Relaxed structures from a DFT study of a free-standing 1.05 nm diameter [110] nanowire of PtAl2 (Fm-3m); 21 atoms per repeat

They can include metastable forms, forms that only their symmetry keeps from distorting, and reference structures, such as a clean host or a free molecule. Many lattices were held, and may come from another functional.

A wire (14 Al and 7 Pt atoms), relaxed in PBEsol:
21
Lattice="4.172 0 0 0 20.7 0 0 -10.35 17.9267" pbc="T F F"
Al 2.181 5.648 4.789
Pt 0.095 6.915 5.446
Pt 2.181 3.253 5.728
Al 0.095 4.583 6.166
Al 2.181 8.028 6.33
Al 0.095 1.89 6.648
Al 0.095 7.279 7.923
Al 2.181 3.884 8.053
Pt 2.181 1.482 8.241
Pt 0.095 4.901 8.769
Pt 2.181 8.472 8.828
Al 0.094 2.341 9.347
Al 2.181 6.146 9.647
Al 0.096 9.199 9.93
Al 2.18 1.403 10.813
Al 0.095 4.902 11.294
Al 2.181 8.654 11.415
Pt 0.095 2.448 11.785
Pt 2.181 6.156 12.113
Al 0.096 7.438 12.428
Al 2.181 3.654 12.536

A wire (14 Al and 7 Pt atoms), relaxed in PBEsol:
21
Lattice="4.172 0 0 0 20.7 0 0 -10.35 17.9267" pbc="T F F"
Al 2.086 6.075 4.699
Pt 2.086 3.668 5.395
Pt 0 7.197 5.394
Al 0 4.77 6.12
Al 2.086 1.402 6.295
Al 2.086 8.307 6.314
Al 2.086 3.674 7.902
Al 0 7.183 7.881
Pt 2.086 1.308 8.732
Pt 0 4.77 8.677
Pt 2.086 8.386 8.796
Al 0 2.359 9.529
Al 2.086 6.001 9.547
Al 0 9.201 9.803
Al 2.086 1.455 11.232
Al 0 4.824 11.217
Al 2.086 8.495 11.311
Pt 2.086 6.088 12.047
Pt 0 2.484 12.059
Al 0 7.309 12.479
Al 2.086 3.721 12.799

A wire (14 Al and 7 Pt atoms), relaxed in r2SCAN:
21
Lattice="4.172 0 0 0 20.7 0 0 -10.35 17.9267" pbc="T F F"
Al 2.181 5.685 4.773
Pt 0.095 6.952 5.416
Pt 2.181 3.292 5.698
Al 0.095 4.626 6.15
Al 2.181 8.074 6.299
Al 0.095 1.945 6.687
Al 0.095 7.265 7.896
Al 2.181 3.856 8.035
Pt 2.181 1.466 8.289
Pt 0.095 4.882 8.757
Pt 2.181 8.459 8.812
Al 0.095 2.341 9.393
Al 2.181 6.122 9.63
Al 0.095 9.21 9.896
Al 2.181 1.4 10.855
Al 0.095 4.874 11.291
Al 2.18 8.6 11.377
Pt 0.095 2.433 11.831
Pt 2.181 6.138 12.106
Al 0.095 7.411 12.449
Al 2.181 3.643 12.59
